Simulation summary

At the rev-vdW-DF2 level, a parallel bilayer of WS2 sliding from AbA BcB to AbA CaC stacking (at +2% biaxial strain, sites lettered from the bottom, anions in capitals) (remark: not checked against measurements; sensitive to the choice of valence shells) shows an interlayer binding energy of 21.92 meV/Å², a sliding barrier of 16.56 meV per unit cell, a sliding barrier per area of 1.829 meV/Å² and a peak interlayer shear stress of 497 MPa.
According to optB88-vdW//r2SCAN+rVV10, the reaction [C5H15N2Si]* + Ru(tmm)(CO)3 → [C5H15N2Si]Ru(tmm)(CO)2* + CO (Ru(tmm)(CO)3 = tricarbonyl(trimethylenemethane)ruthenium) at a full inhibitor layer of tris(dimethylamino)(methyl)silane (bound by SiMe(NMe2)3 + H* → SiC5H15N2* + C2H7N; 1.4 per nm²), less one molecule per cell, on amorphous SiO2 with 4.1 OH per nm² (1.45 nm² cell) (remark: not checked against measurements; an unconfirmed saddle; one patch of a glass that a learned potential made; the slab has a lower form) has a transition-state energy (relative to the separated reactants) of 1.50 eV and an activation barrier (from the adsorbed state) of 2.48 eV.